First-principles data

Task: estimate the r2SCAN result for NO₂TaZn (I4/mcm, no. 140).
Answer: ΔH_f -1.57 eV per atom